GGA-PBEsol gives AgAu in P-6m2, #187 a volume of 17 Å3/atom. GGA-PBEsol predicts that Rh2AgGa2 in P4/mbm has a volume of 15 Å3/atom. HSE12s gives Al6Pd4Nb3Hf3 in Amm2, #38 a calculated E_gap of 0.0 eV. EAM (force field) predicts that CoPt8 in I4/mmm has a volume of 15 Å3/atom. GGA-PBEsol gives the (100) surface of CrIr2Rh in Ama2 (8.5 Å film) (remark: doubtful) a net spin moment of 0.1 μB per atom. HSEsol gives NiIr7Ge4 in C2/m, #12 a calculated E_gap of 0.0 eV. HSE predicts that a gold dopant on a magnesium site (next to 2 Ga, 8 Mg and 2 Zn) in GaZnMg6 in Fmmm, #69 (substituted fraction x = 1/24) has a mean density of states in a window of roughly ±0.4 eV centred on E_F of 0.349 states/eV per atom. r²SCAN+D3(BJ) gives AlPS4 in C2/m a conduction-band effective mass of 0.59 m_0. r²SCAN gives KB6 in Pm-3m, #221 an a of 4.212 angstrom. In the lab, it shows a = 4.232 Å (CaB6 type, 300 K, X-ray diffraction). r²SCAN gives SnAg4Ba2Ge3 in P-4m2, #115 a mean density of states in a window of roughly ±0.4 eV centred on E_F of 0.468 states/eV per atom. HSEsol gives a neutral selenium monovacancy (site 2 of 4) in Pt3TaSe8 in P-3m1, #164 (36 atoms per supercell) a mean density of states in a window of roughly ±0.4 eV centred on E_F of 0.245 states/eV per atom. vdW-DF2 gives a neutral neodymium monovacancy in Pd3NdS4 in Pm-3n, #223 (relative to the pure elements, supercell of 32 atoms) (remark: doubtful: it includes the strain energy of another functional's geometry) an E_f of 8.0 eV.